At the r2SCAN+U shifted to the HSE06 gap level, rhombohedral NiPt(BO3)2 (space group R-3) shows an onset of direct absorption at 1 per μm of 4.03 eV, a calculated onset above band gap of 0.13 eV, an onset of direct absorption at 10 per μm of 4.25 eV, a direct absorption at 589 nm of 0.00 per μm and an efficiency of an ideal solar cell 0.5 μm thick by direct absorption of 0.0 %.

At the r2SCAN+rVV10 shifted to the HSE06 gap level, tetragonal MgGaAlSe4 (space group I-4) shows an onset of direct absorption at 1 per μm of 3.44 eV, a calculated onset above band gap of 0.07 eV, an onset of direct absorption at 10 per μm of 3.92 eV, a direct absorption at 589 nm of 0.00 per μm and an efficiency of an ideal solar cell 0.5 μm thick by direct absorption of 1.6 %.